compound  symmetry  method  volume [A^3/atom]
CrMnNbNiTi  Cm  r²SCAN  14.2
O₇Ru₂Zr  P2₁/c  r2SCAN+rVV10  10.9